Computed values

L12 HfPt3 by r²SCAN -> shear modulus 119 GPa, tensile modulus 309 GPa
Sc4CoSb4 (P-43m, cubic) by r²SCAN -> shear modulus 38 GPa, tensile modulus 97 GPa
Zr2MoCN2 (I4/mmm) by r²SCAN -> shear modulus 156 GPa, tensile modulus 393 GPa
PbTeI6 (P-31c, trigonal) by r²SCAN -> shear modulus 4 GPa, tensile modulus 10 GPa
scheelite LuVO4 by r²SCAN+U -> shear modulus 67 GPa, tensile modulus 177 GPa
RuPd7Si4 (P-43m, cubic) by r²SCAN -> shear modulus 60 GPa, tensile modulus 162 GPa
SrTe2O7 (P2_12_12_1, orthorhombic) by r²SCAN -> shear modulus 29 GPa, tensile modulus 78 GPa
BaCd4Al12Se9S12 (Cm, monoclinic) by r²SCAN+rVV10 -> shear modulus 20 GPa, tensile modulus 50 GPa
MgThGe3O9 (R-3, rhombohedral) by r²SCAN -> shear modulus 88 GPa, tensile modulus 229 GPa
Nd2NiSn (Cmcm, orthorhombic) by PBEsol -> shear modulus 24 GPa, tensile modulus 64 GPa
cubic TaC by r²SCAN -> shear modulus 232 GPa, tensile modulus 567 GPa; vs experiment: shear modulus 220 GPa (B1, 300 K), Young's modulus 560 GPa
Li2PtGa (P63/mmc) by r²SCAN -> shear modulus 23.3 GPa, tensile modulus 62.7 GPa
Ba4Mg(CN2)4F2 (P2_1/c, monoclinic) by r²SCAN -> shear modulus 26 GPa, tensile modulus 68 GPa
Na3CrGe12Te16 (R3m) by r²SCAN -> shear modulus 15 GPa, tensile modulus 38 GPa
La3CSb (P4/mbm, tetragonal) by r²SCAN -> shear modulus 34 GPa, tensile modulus 87 GPa
Th3Au3Pb4 (I-43d, cubic) by r²SCAN -> shear modulus 38 GPa, tensile modulus 99 GPa
Rh4PdCu4Zn7Ge2 (P4/mmm, tetragonal) by r²SCAN -> shear modulus 53 GPa, tensile modulus 145 GPa
Cu7InAl6O14 (R-3) by r²SCAN -> shear modulus 78 GPa, tensile modulus 204 GPa
Ag3CrF6 (P2_1/c, monoclinic) by r²SCAN -> shear modulus 9 GPa, tensile modulus 25 GPa
Tl(OH)F2·H2O (Cm, monoclinic) by r²SCAN+rVV10 -> shear modulus 25 GPa, tensile modulus 67 GPa
ScPt5 (Cmmm) by r²SCAN -> shear modulus 84 GPa, tensile modulus 226 GPa
Ta11CrGe24 (C222, orthorhombic) by PBEsol -> shear modulus 116 GPa, tensile modulus 281 GPa
CsTlTe (P2_1/m, monoclinic) by r²SCAN -> shear modulus 4 GPa, tensile modulus 11 GPa
Ni4InSn3 (Pmmn, orthorhombic) by r²SCAN -> shear modulus 46 GPa, tensile modulus 122 GPa
OsIr2 (I4/mmm, tetragonal) by r²SCAN+rVV10 -> shear modulus 263 GPa, tensile modulus 648 GPa
OsSbSe (P2_1/c, monoclinic) by r²SCAN+rVV10 -> shear modulus 100 GPa, tensile modulus 246 GPa
LiAg2SbS4 (I-4, tetragonal) by r²SCAN+rVV10 -> shear modulus 12 GPa, tensile modulus 33 GPa
Y2MgNSe2F (P-1, triclinic) by r²SCAN -> shear modulus 48 GPa, tensile modulus 121 GPa
Pb2Al2O5 (Pbam, orthorhombic) by r²SCAN -> shear modulus 24 GPa, tensile modulus 49 GPa
Ti12Tl5C8 (P-6m2) by r²SCAN -> shear modulus 100 GPa, tensile modulus 244 GPa
Zr3NbP8 (Pm, monoclinic) by r²SCAN -> shear modulus 78 GPa, tensile modulus 196 GPa
CsMgBi (P6_3/mmc, hexagonal) by r²SCAN -> shear modulus 13 GPa, tensile modulus 31 GPa